Calculated properties

At the LAK on r2SCAN geometries level, a Ga atom (bonded to 5 O at 1.87 to 1.99 Å) in a-Ga2O3 (defect-free, melt-quenched sample 2) (remark: such values missed their lab check; a learned potential made the glass) shows a quadrupole interaction constant C_Q of the ⁷¹Ga nucleus of -7.6 MHz.
At the r²SCAN level, a Ga atom (bonded to 4 O; 3.85 Å from the defect) at interstitial H (charge -1; as a hydroxyl; nearest metals Ga at 2.3 Å, Zn at 2.6 Å, Ga at 2.7 Å, Ga at 3.0 Å and In at 3.6 Å) in low-density a-InGaZnO4 model with ρ = 5.24 g·cm⁻³ (remark: such values missed their lab check; a learned potential made the glass; metals trap two of the electrons, and in HSE06 such forms are almost never as stable as charge +1) shows a quadrupole interaction constant C_Q of the ⁷¹Ga nucleus of -12.6 MHz and a quadrupole asymmetry parameter η of 0.78.
At the r²SCAN level, a Ga atom (bonded to 4 O; 3.00 Å from the defect) at interstitial H (charge -1; as H on metal; nearest metals In at 1.7 Å, Zn at 2.3 Å, Ga at 3.0 Å, In at 3.4 Å and In at 3.4 Å) in amorphous mixed oxide of indium, gallium and zinc in the atomic proportions 2:1:1 (remark: such values missed their lab check; a learned potential made the glass; usually not the lowest form at this charge) shows a quadrupole interaction constant C_Q of the ⁷¹Ga nucleus of 13.1 MHz and a quadrupole asymmetry parameter η of 0.85.
At the LAK on r2SCAN geometries level, a Ga atom (neighbours O at 1.84, 1.91, 2.07 and 2.15 Å; H at 1.68 Å; nearest metal Zn at 2.94 Å; 1.68 Å from the defect) at an O vacancy holding one H (charge -1; as H on metal; the missing O was bonded to 1 In, 1 Ga and 1 Zn; nearest metals Ga at 1.9 Å, Zn at 1.9 Å, In at 2.2 Å, In at 3.5 Å and Ga at 3.5 Å) in amorphous In-Ga-Zn oxide (In:Ga:Zn = 2:1:2) (remark: such values missed their lab check; a learned potential made the glass; it may ionize in a larger cell; metals trap two of the electrons, and in HSE06 such forms are almost never as stable as charge +1) shows a quadrupole interaction constant C_Q of the ⁷¹Ga nucleus of -17.8 MHz and a quadrupole asymmetry parameter η of 0.78.
At the HSE06 on r2SCAN geometries level, a Ga atom (bonded to 4 O; 2.92 Å from the defect) at interstitial H (charge -1; as a hydroxyl; nearest metals Ga at 2.3 Å, In at 2.7 Å, Ga at 2.9 Å, In at 2.9 Å and Ga at 2.9 Å) in amorphous mixed oxide of indium, gallium and zinc in the atomic proportions 2:2:1 (remark: such values missed their lab check; a learned potential made the glass; metals trap two of the electrons, and in HSE06 such forms are almost never as stable as charge +1) shows a quadrupole interaction constant C_Q of the ⁷¹Ga nucleus of 13.1 MHz.
At the HSE06 on r2SCAN geometries level, a Ga atom (bonded to 4 O; 3.71 Å from the defect) at an O vacancy holding two H (charge +2; as one H on metal and a hydroxyl; the missing O was bonded to 2 In and 1 Ga; nearest metals Ga at 1.9 Å, In at 2.1 Å, In at 2.2 Å, Ga at 3.2 Å and Ga at 3.2 Å) in amorphous In-Ga-Zn oxide (In:Ga:Zn = 1:3:2) (remark: such values missed their lab check; a learned potential made the glass) shows a quadrupole interaction constant C_Q of the ⁷¹Ga nucleus of 16.3 MHz.
According to r²SCAN, a Ga atom (bonded to 4 O; 3.82 Å from the defect) at an O vacancy holding one H (charge -1; as H on metal; the missing O was bonded to 4 In; nearest metals Ga at 1.6 Å, In at 2.2 Å, In at 2.3 Å, In at 2.6 Å and In at 3.7 Å) in amorphous In-Ga oxide (In:Ga = 3:1) (remark: such values missed their lab check; a learned potential made the glass; it may ionize in a larger cell; metals trap two of the electrons, and in HSE06 such forms are almost never as stable as charge +1) has a quadrupole interaction constant C_Q of the ⁷¹Ga nucleus of 25.1 MHz and a quadrupole asymmetry parameter η of 0.47.
At the LAK on r2SCAN geometries level, a Ga atom (with a share of the trapped electrons; neighbours O at 1.84, 1.87 and 1.93 Å; nearest metal Ga at 2.37 Å; 5.21 Å from the defect) at an O vacancy holding one H (charge -1; as H on metal; the missing O was bonded to 1 Ga and 3 Zn; nearest metals Ga at 1.8 Å, Zn at 1.9 Å, Zn at 2.2 Å, Zn at 2.6 Å and Zn at 3.3 Å) in amorphous mixed oxide of indium, gallium and zinc in the atomic proportions 1:3:6 (remark: such values missed their lab check; a learned potential made the glass; metals trap two of the electrons, and in HSE06 such forms are almost never as stable as charge +1; the sign means little, as η is near 1) shows a quadrupole interaction constant C_Q of the ⁷¹Ga nucleus of -18.1 MHz and a quadrupole asymmetry parameter η of 0.98.